DFT results

rev-vdW-DF2 gives *AlClI → *AlI + *Cl on NiAl(100) (Al-terminated) an Al–Cl distance in the transition state, breaking bond of 3.00 Å, a magnitude of the TS imaginary frequency with the slab atoms held fixed of 89 cm-1, a net charge on the adsorbate at the saddle point (Bader partitioning) of -1.09 e and a ΔZPE‡ (forward) of -0.01 eV.
rev-vdW-DF2 predicts that the dissociation of adsorbed AlCl3 into adsorbed AlCl2 and Cl on Al/Sc-terminated Al3Sc(111) at a preadsorbed Sc coverage of 10.3 nm⁻² (in-plane cell area 1.16 nm²) (remark: the surface itself rearranges; the program warned about an electronic state) has an Al–Cl distance in the transition state, breaking bond of 3.96 Å, a magnitude of the TS imaginary frequency with the slab atoms held fixed of 15 cm-1, a net charge on the adsorbate at the saddle point (Bader partitioning) of -2.39 e and a ΔZPE‡ (forward) of -0.01 eV.
rev-vdW-DF2 gives the reaction Al(CH3)2Cl* → Al(CH3)2* + Cl* on Al-terminated RuAl(100) precovered with 2.5 acac per nm² (1.61 nm² cell, acac: acetylacetonate) (remark: the saddle has no imaginary mode on a rigid slab) an Al–Cl distance in the transition state, breaking bond of 2.42 Å, a net charge on the adsorbate at the saddle point (Bader partitioning) of -0.28 e and a ΔZPE‡ (forward) of 0.01 eV.
rev-vdW-DF2 predicts that AlCl2* → AlCl* + Cl* on Al/Cu-terminated θ-CuAl2(101) has an Al–Cl distance in the transition state, breaking bond of 2.88 Å, a magnitude of the TS imaginary frequency with the slab atoms held fixed of 61 cm-1, a net charge on the adsorbate at the saddle point (Bader partitioning) of -0.42 e and a ΔZPE‡ (forward) of -0.01 eV.
rev-vdW-DF2 gives the reaction Al(CH3)2Cl* → Al(CH3)2* + Cl* on Al-terminated Al3Ta(110) precovered with 8.6 CH3O per nm² (1.4 nm² cell) (remark: the layer has a lower arrangement that the search missed; the saddle has no imaginary mode on a rigid slab; the surface itself rearranges; the layer rearranges into a higher form than its reference, and a lower one may exist) an Al–Cl distance in the transition state, breaking bond of 3.25 Å, a net charge on the adsorbate at the saddle point (Bader partitioning) of -0.87 e and a ΔZPE‡ (forward) of 0.06 eV.